DFT results

Within HSE06, WOCl2 in C2/m, #12 (external pressure of 3 GPa) is found to have an average DOS within approximately ±0.2 eV of the Fermi level of 0.176 states/eV per atom.
TiRh in P4/mmm (+3% uniaxial strain along [001]) was studied in HSE06 (remark: doubtful: the average over energy may be far from the value at the Fermi level itself, and can even change the other way), where its average DOS within approximately ±0.2 eV of the Fermi level equals 0.726 states/eV per atom.
Within r²SCAN, Ta2Mo5 in R-3m, #166 is found to have an average DOS within approximately ±0.2 eV of the Fermi level of 0.436 states/eV per atom.
Rh5Sn3 in Cmmm, #65 (-3.6% equibiaxial strain in (001)) was studied in SCAN, where its average DOS within approximately ±0.2 eV of the Fermi level equals 0.574 states/eV per atom.